r²SCAN+rVV10 run on Bi2AlSe4Br (space group C2/m) finished: Vzz(Bi) = -17.2 ×10²¹ V/m², EFG asymmetry parameter η at the Bi site = 0.62, absolute value of eQV_zz/h at the bismuth nucleus = 176 MHz, highest pure quadrupole resonance frequency of bismuth = 28.3 MHz, Vzz(Al) = -1.46 ×10²¹ V/m², EFG asymmetry parameter η at the Al site = 0.39